DFT results

formula  case  functional  remark  result
uncovered Ta(110) surface  reaction C5H5* → C5H4* + H* (ligand's decomposition on a metal; following CpH → C5H5* + H), A = 1.23 nm² per surface cell  r2SCAN+rVV10  -  Bader charge of the reacting H atom at the transition state -0.14 e
bare ZrN(100)  etch step *NH2 + *NH → *N + NH3(g) (NH3 forming from NH2 and a neighbouring NH; once the site has reacted with 3 HCl), 1.36 nm² cell  r2SCAN+rVV10  its electronic state is in doubt; the saddle covers only a later part of the step  Bader charge of the reacting H atom at the transition state 0.45 e
bare GaP(110)  etch step *PH2 + *PH → *P + PH3(g) (PH3 forming from PH2 and a neighbouring PH; once the site has reacted with 3 HCl), 1.25 nm² cell  r2SCAN+rVV10  charges from the smooth valence density  Bader charge of the reacting H atom at the transition state 0.06 e
(101)-oriented alpha-cristobalite SiO$_2$ with a silanol number of 4.9 OH/nm2 (all single silanols)  reaction O-H* + Ti(OEt)4 → O-Ti(OEt)3* + EtOH (first ligand exchange), in-plane supercell area of 1.63 nm²  r2SCAN+rVV10  charges from the smooth valence density  Bader charge of the reacting H atom at the transition state 0.64 e; Bader charge of the reacting Ti atom at the transition state 2.28 e
(110)-oriented InAs with a clean surface  etch step *AsH2 + *AsH → *As + AsH3(g) (AsH3 forming from AsH2 and a neighbouring AsH; once the site has reacted with 3 HCl), surface area of 1.57 nm² per cell  r2SCAN+rVV10  the reference surface relaxed to a lower form; the saddle covers only a later part of the step  Bader charge of the reacting H atom at the transition state 0.04 e